Compound; Case; Theory; Remark; Lower limit of log10(uptake rate on oxidized Mo / uptake rate on HfO2) at 250 °C; Lower limit of log10(uptake rate on oxidized Mo / uptake rate on HfO2) at 400 °C; Lower limit of log10(uptake rate on oxidized Mo / uptake rate on HfO2) at 550 °C; Upper limit of the base-10 logarithm of the uptake rate on oxidised molybdenum relative to HfO2 at 250 °C; Upper limit of the base-10 logarithm of the uptake rate on oxidised molybdenum relative to HfO2 at 400 °C; Upper limit of the base-10 logarithm of the uptake rate on oxidised molybdenum relative to HfO2 at 550 °C
amorphous MoO3 with 4.1 OH per nm² (a model of molybdenum's native oxide) versus amorphous HfO2 with 6.7 OH per nm²; initial uptake of MoO2Cl2 with no inhibitor, precursor at 10 Pa; transition-state theory on rev-vdW-DF2//r2SCAN+rVV10 (no better than guessing on published processes); "this method missed its lab check on sticking probabilities; first steps on ideal surfaces, not a film's selectivity; one patch of a glass that a learned potential made; the limits are for a further step that takes 1 s or no time; this approach missed its lab check on selectivity; uptake on oxidised Mo is rough"; -7.1; -6.4; -5.6; -2.2; -2.6; -2.5